According to DFT-r2SCAN, tetragonal AlTi2Zn in P4/mmm (remark: the magnetic order is undecided) has a net moment of 0.49 μB per atom.
According to DFT-r2SCAN, the (20-25) surface of Lu2FeAl3 in R-3m has a surface energy of 1.63 J/m².
According to r2SCAN+rVV10, orthorhombic Ag2S4SiSr in I222 has a shear modulus of 21 GPa and a Young's modulus of 56 GPa.
At the DFT-r2SCAN level, rhombohedral Hf3N8Nd5 in R-3m shows a bulk modulus of 192 GPa.
At the DFT-r2SCAN level, tetragonal Na2O3Zn2 in P4_32_12 shows a bulk modulus of 87 GPa.
According to DD-r2SCANH with spin-orbit coupling, rhombohedral O3Rb2Sn2 in R-3m has an excess of the least direct gap over the band gap by DD-r2SCANH of 0.00 eV.
At the DFT-r2SCAN level, orthorhombic Cu2HgSSe2 in Cmc2_1 shows a net moment of 0.00 μB per atom.
According to DFT-HSE06, tetragonal CoH5Mg2 in P4/nmm has a calculated least direct gap of 2.59 eV.